Calculated properties

According to r2SCAN, Ti3Ta2C5 (space group R-3m) has a lattice constant a of 3.107 angstrom and a cell length c of 37.90 angstrom.
At the r2SCAN level, Fe substituting for Zr in c-Zr3N4 (space group I-43d) (1 in 12) shows a lattice constant a of 6.777 angstrom, an average nearest-neighbor distance at the 8-coordinate dopant site of 2.324 angstrom and a relative change in mean atomic volume of -0.006 %.
Measurements on HgO (P3221) find a = 3.577, c = 8.681 Å (trigonal). According to r2SCAN+rVV10, hexagonal mercuric oxide has a lattice constant a of 3.567 angstrom and a cell length c of 8.732 angstrom.
According to r2SCAN, Ir2MoTa (space group P4/mmm) has a lattice constant a of 3.965 angstrom and a cell length c of 3.885 angstrom.